wurtzite GaN, complex of a substitutional lithium impurity at the gallium site and a vacant nitrogen site, total spin moment of 0 μB in the +1 charge state and 1 μB in the 0 charge state / HSE06 (remark: one charge is never the lowest (negative U)) / (0/+1) charge transition level above the VBM 1.40 eV / (0/+1) charge transition level below the CBM 1.82 eV
MgO (Fm-3m, #225), vacant magnesium site, most favourable atomic arrangement for each defect charge / HSEsol (remark: not checked against measurements) / (-1/0) charge transition level above the VBM 0.70 eV / pressure dependence of the (0/-1) level above EV, d(ET − EV)/dP 4 meV/GPa / pressure dependence of the (0/-1) level depth below EC, d(EC − ET)/dP 60 meV/GPa
YAG (Y3Al5O12) (Ia-3d), W on Y's site / r2SCAN with HSE06 band edges (remark: spin-orbit coupling matters here, and is left out; less sure for a partly filled d or f shell; the host's gap may be too narrow) / (+1/+2) charge transition level above the VBM 2.96 eV / (+1/+2) charge transition level below the CBM 3.30 eV / (0/+1) charge transition level above the VBM 4.68 eV / (0/+1) charge transition level below the CBM 1.57 eV
β-Si3N4 (P63/m, #176), substitutional manganese impurity at the silicon site, most favourable atomic arrangement for each defect charge / r2SCAN (remark: not checked against measurements) / (-2/-1) charge transition level above the VBM 2.61 eV / pressure dependence of the (-1/-2) level above EV, d(ET − EV)/dP 25 meV/GPa / pressure dependence of the (-1/-2) level depth below EC, d(EC − ET)/dP -10 meV/GPa
N on O's site in amorphous Ga-Zn oxide (Ga:Zn = 1:5), at an O site originally bonded to Ga at 1.81 Å, Zn at 1.86 Å, Zn at 1.92 Å / r2SCAN (remark: a learned potential made the glass; not checked against measurements, and a related check on crystals missed; one site in one model; includes a lasting rearrangement of the glass) / (-1/+1) charge transition level above the VBM 1.08 eV
monoclinic ZrO2 (P21/c), S on O's site, on the O site with 3 Zr neighbours at a mean 2.09 Å, net spin 0 μB at charge +4 and 1 μB at charge +3 / HSE06 (remark: it has rearranged away from the named sites; one charge is never the lowest (negative U)) / (+3/+4) charge transition level above the VBM 2.36 eV / (+3/+4) charge transition level below the CBM 2.93 eV
c-Si, interstitial manganese, most favourable atomic arrangement for each defect charge / DD-r2SCAN / (0/+1) charge transition level above the VBM 0.79 eV / pressure dependence of the (+1/0) level above EV, d(ET − EV)/dP -23 meV/GPa / pressure dependence of the (+1/0) level depth below EC, d(EC − ET)/dP 6 meV/GPa [measured: Si (Fd-3m): defect level above the valence band 0.75 eV (for Mn, donor (0/+), interstitial)]
Al substitutional at the Te site of freestanding single-layer 2H-MoTe2 / r2SCAN+rVV10 + spin-orbit coupling (remark: such values missed their lab check) / (0/+1) charge transition level above the VBM -0.30 eV / (0/+1) charge transition level below the CBM 1.34 eV / (+1/0) transition level referenced to vacuum -5.25 eV / (-1/0) charge transition level above the VBM 0.41 eV / (-1/0) charge transition level below the CBM 0.63 eV / (0/-1) transition level referenced to vacuum -4.54 eV
isolated sulfur adatom on an unsupported 2H-MoSe2 monolayer / dielectric-dependent range-separated hybrid r2SCAN (remark: the defect holds the carrier little better than the perfect sheet does; such values missed their lab check) / (-1/0) charge transition level above the VBM 2.45 eV / (-1/0) charge transition level below the CBM -0.02 eV / (0/-1) transition level referenced to vacuum -3.53 eV
4H-SiC (P63mc), interstitial Fe, net spin 0 μB at charge +2 and 1 μB at charge +1, in a metastable form at charge +1 / r2SCAN (remark: this method missed its lab check) / (+1/+2) charge transition level above the VBM 0.94 eV / (+1/+2) charge transition level below the CBM 1.66 eV
a vacancy of W beside a vacancy of Se in free-standing monolayer 2H-WSe2 / dielectric-dependent range-separated hybrid r2SCAN (remark: such values missed their lab check) / (0/+1) charge transition level above the VBM 0.30 eV / (0/+1) charge transition level below the CBM 2.28 eV / (+1/0) transition level referenced to vacuum -5.47 eV / (-1/0) charge transition level above the VBM 1.33 eV / (-1/0) charge transition level below the CBM 1.25 eV / (0/-1) transition level referenced to vacuum -4.44 eV
S_i within the layer of freestanding monolayer WS2 (2H phase) under a biaxial tensile strain of 2% / r2SCAN+rVV10 + spin-orbit coupling (remark: the same atoms are lower as another defect; such values missed their lab check) / (0/+1) charge transition level above the VBM 0.07 eV / (0/+1) charge transition level below the CBM 1.36 eV / (+1/0) transition level referenced to vacuum -5.72 eV
romarchite (SnO), interstitial tantalum / HSE06 (remark: an unsure finite-size correction; a lower state may be missing; spin-orbit coupling matters here, and is left out; less sure for a partly filled d or f shell; a charge may not be stable; this method missed its lab check) / (+2/+3) charge transition level above the VBM 0.03 eV / (+2/+3) charge transition level below the CBM 0.31 eV / (+1/+2) charge transition level above the VBM 0.19 eV / (+1/+2) charge transition level below the CBM 0.15 eV / (0/+1) charge transition level above the VBM 0.22 eV / (0/+1) charge transition level below the CBM 0.12 eV
alpha-Al2O3 (R-3c, #167), substitutional phosphorus impurity at the aluminum site, total spin moment of 0 μB in the +2 charge state and 1 μB in the +1 charge state / HISS (remark: one charge is never the lowest (negative U); this method missed its lab check) / (+1/+2) charge transition level above the VBM 5.82 eV / (+1/+2) charge transition level below the CBM 3.62 eV
rutile (TiO2), substitutional iridium impurity at the titanium site / HSE06 (remark: spin-orbit coupling matters here, and is left out; less sure for a partly filled d or f shell; the host's gap is unsure) / (-1/0) charge transition level above the VBM 1.92 eV / (-1/0) charge transition level below the CBM 1.49 eV
α-AlF3 (R-3c, #167), interstitial boron / DD-RSH-CAM (remark: a lower state may be missing; the host's gap may be too wide; this method missed its lab check) / (-3/-1) charge transition level above the VBM 14.32 eV / (-3/-1) charge transition level below the CBM 1.19 eV
zinc-blende GaAs (F-43m, #216), interstitial nitrogen / DD-RSH-CAM (remark: a lower state may be missing; spin-orbit coupling matters here, and is left out; this method missed its lab check) / (0/+1) charge transition level above the VBM 0.17 eV / (0/+1) charge transition level below the CBM 1.41 eV / (-1/0) charge transition level above the VBM 0.87 eV / (-1/0) charge transition level below the CBM 0.70 eV
Pb2ZrTiO6 (R3m), Ru on Ti's site / DD-RSH-CAM (remark: less sure for a partly filled d or f shell; a charge may not be stable; the carriers may be the host's own) / (-4/-2) charge transition level above the VBM 4.11 eV / (-4/-2) charge transition level below the CBM 0.28 eV
beta-Ga2O3 (C2/m, #12), substitutional iron impurity at the gallium site, 4i Wyckoff site, 6 O neighbours, mean distance 2.00 Å / HSE06 (remark: less sure for a partly filled d or f shell; the host's gap may be too narrow; this method missed its lab check) / (0/+1) charge transition level above the VBM 0.65 eV / (0/+1) charge transition level below the CBM 3.57 eV / (-1/0) charge transition level above the VBM 3.76 eV / (-1/0) charge transition level below the CBM 0.46 eV [measured: Ga2O3 (β, C2/m): defect level below the conduction band 0.8 eV (single crystal, for Fe, acceptor, Fe on Ga site, E2 electron trap, approximate)]
diamond-cubic Ge (Fd-3m), vacancy of Ge, net spin 0 μB at charge 0 and 1 μB at charge -1 / HSE06 (remark: the spin is unsure) / (-1/0) charge transition level above the VBM 0.22 eV / (-1/0) charge transition level below the CBM 0.57 eV
gold adatom on free-standing single-layer 1T-HfS2 / dielectric-dependent range-separated hybrid r2SCAN (remark: depends on the cell's size; such values missed their lab check) / (-1/0) charge transition level above the VBM 2.38 eV / (-1/0) charge transition level below the CBM 0.67 eV / (0/-1) transition level referenced to vacuum -5.11 eV
sinoite (Si2ON2), substitutional titanium impurity at the silicon site / G₀W₀@r2SCAN + r2SCAN relaxation energies (remark: less sure for a partly filled d or f shell; the host's gap may be too narrow; not converged with the cell's size; not checked against measurements) / (-1/0) charge transition level above the VBM 4.99 eV
monoclinic HfO2, interstitial carbon / G₀W₀@r2SCAN + r2SCAN relaxation energies (remark: a lower state may be missing; a charge may not be stable; the host's gap may be too narrow; not converged with the cell's size; not checked against measurements) / (+1/+2) charge transition level above the VBM 3.66 eV / (0/+1) charge transition level above the VBM 3.73 eV
ZB InP, interstitial fluorine / DD-RSH-CAM (remark: a lower state may be missing; this method missed its lab check) / (-1/+1) charge transition level above the VBM 0.36 eV / (-1/+1) charge transition level below the CBM 1.09 eV
2H-MoS2 (P63/mmc, #194), interstitial arsenic / HSE06 (remark: a lower state may be missing; this method missed its lab check) / (+1/+2) charge transition level above the VBM 0.43 eV / (+1/+2) charge transition level below the CBM 1.02 eV / (-1/+1) charge transition level above the VBM 0.52 eV / (-1/+1) charge transition level below the CBM 0.92 eV
cubic Y2O3 (Ia-3, #206), interstitial tantalum / HSE06 (remark: a lower state may be missing; spin-orbit coupling matters here, and is left out; less sure for a partly filled d or f shell; an unsure finite-size correction; a charge may not be stable; the host's gap may be too narrow; this method missed its lab check) / (+4/+5) charge transition level above the VBM 2.88 eV / (+4/+5) charge transition level below the CBM 2.77 eV
ordered Ge0.25Si0.75 (P-4m2, #115), substitutional cobalt impurity at the germanium site, alloy with an ordered atomic arrangement / G₀W₀@r2SCAN + r2SCAN relaxation energies (remark: less sure for a partly filled d or f shell; not converged with the cell's size; not checked against measurements) / (0/+1) charge transition level above the VBM 0.30 eV
B4C (Cm, #8), substitutional arsenic impurity at the carbon site, site 2a, first coordination shell 6 × B, average site–B distance 1.74 Å / r2SCAN with HSE06 band edges (remark: the host's gap may be too narrow; this method missed its lab check) / (-1/+1) charge transition level above the VBM 3.17 eV / (-1/+1) charge transition level below the CBM 0.63 eV
ferroelectric LiTaO3 (R3c), C on Li's site / DD-RSH-CAM / (+1/+3) charge transition level above the VBM 4.96 eV / (+1/+3) charge transition level below the CBM 1.66 eV
CuAu-ordered GaAlAs2 (P-4m2), P on Al's site, an ordered alloy / DD-RSH-CAM / (+1/+2) charge transition level above the VBM 0.88 eV / (+1/+2) charge transition level below the CBM 1.15 eV / (0/+1) charge transition level above the VBM 1.14 eV / (0/+1) charge transition level below the CBM 0.89 eV / (-1/0) charge transition level above the VBM 1.90 eV / (-1/0) charge transition level below the CBM 0.13 eV
zinc-blende GaSb, substitutional fluorine impurity at the antimony site / r2SCAN+rVV10 with HSE06 band edges (remark: an unsure finite-size correction; spin-orbit coupling matters here, and is left out) / (-2/0) charge transition level above the VBM 0.43 eV / (-2/0) charge transition level below the CBM 0.45 eV
C substitutional at the Se site of freestanding single-layer 1T-ZrSe2 / r2SCAN+rVV10 + spin-orbit coupling (remark: depends on the cell's size; one charge is never the lowest in HSE06 (negative U); such values missed their lab check) / (-1/0) charge transition level above the VBM 0.15 eV / (-1/0) charge transition level below the CBM 0.54 eV / (0/-1) transition level referenced to vacuum -5.68 eV